formula & symmetry & theory & remark & formation energy per atom [eV atom⁻¹] & expt. \\
\hline
orthorhombic AuCu$_{3}$ & Pmm2, no. 25 & r2SCAN & - & 0.0 & AuCu3 (phase not stated): formation enthalpy -6.84 kcal/mol (298.15 K) \\
monoclinic LaPdAl & C2/m, no. 12 & AM05 & doubtful: it includes the strain energy of another functional's geometry & -0.7 & - \\
orthorhombic ordered Ba$_{0.75}$Ca$_{0.25}$O & Cmmm, no. 65 & LDA & - & -2.9 & - \\
tetragonal Nb$_{3}$CuFe$_{2}$ & P4/mmm, no. 123 & SevenNet-l3i5 (machine-learned potential) & doubtful: it relaxed to a cell whose proportions differ from the given one's by over 8% & 0.0 & - \\